We ran the Bethe-Salpeter equation (on r2SCAN's bands) on sodium antimonite [P21/m] and found that its binding energy of the lowest singlet exciton by the Bethe-Salpeter equation is 0.241 eV and its height of the first bright exciton above the lowest singlet is 0.000 meV.

When GeNH [P-43m] is calculated with the Bethe-Salpeter equation (on r2SCAN's bands), the binding energy of the lowest singlet exciton by the Bethe-Salpeter equation is 0.651 eV, the height of the first bright exciton above the lowest singlet is 167 meV, the total oscillator strength of the first bright exciton is 0.15 per nm³ and the height of the lowest singlet exciton above the lowest triplet is 278.7 meV.